Computed values

crystal, space group, theory, remark, E_form [eV/atom]
HfZr2TiO8, I-4, DFT-PBEsol, -, -3.47
tetragonal HfO6SnSr2, P4/mmm, DFT-PBEsol, -, -2.91
LiTiRh2, Fm-3m, DFT-PBE, doubtful: it includes the strain energy of another functional's geometry, -0.64
tetragonal HfNbO8VZr, I-4, DFT-r2SCAN, -, -3.25
KSc3VP4, P-43m, PET-OMat-S (machine-learned potential), -, -0.80
monoclinic GeIn2O7Sn, Cm, DFT-PBE, -, -1.56
TiSnO4, Pnc2, DFT-r2SCAN, -, -2.61
antiperovskite OSnSr3, -, optB88-vdW, -, -1.83
tetragonal Hf2NbO8Ti, P-42m, DFT-PBEsol, "doubtful: the run may have ended in a false, metastable or unconverged electronic or spin state", -3.24
rhombohedral O6PbRb2SSe, R-3m, SevenNet-0 (machine-learned potential), -, -1.45
hexagonal Al2Cu7Ga2, P-6m2, DFT-PBEsol, doubtful: it includes the strain energy of another functional's geometry, -0.11
CdBe3Te4, Cm, DFT (LDA), doubtful: it includes the strain energy of another functional's geometry, -0.30